Simulation summary

A surface Zr atom (bonded to 8 O; 1.9 Å below the adsorbate-free surface's top heavy atom) beside intact adsorbed HCOOH on hydroxylated m-ZrO2(-111) at a bridging OH coverage of 4.5 nm⁻² (coverage 0.75 per nm²) was studied in HSE06 ΔSCF on r2SCAN+rVV10 geometries (remark: its lab check passed, but had no case like this; at best metastable, as a reacted form is lower; a bond of the surface opens; less sure for a transition metal in a compound), where its core-level Zr 3d5/2 binding-energy shift (relative to the substrate's own line) equals 0.20 eV.